First-principles data

In₄BAs₄Sb (R3m, rhombohedral) / TM / density of states N(E) averaged over approximately EF ± 0.2 eV: 0.074 states/eV per atom
ZrTi₃B₂ (P1, triclinic), P1 order with 41% unlike pairs / PET-OMat-S (machine-learned potential) / formation energy from the elements: -0.5 eV/atom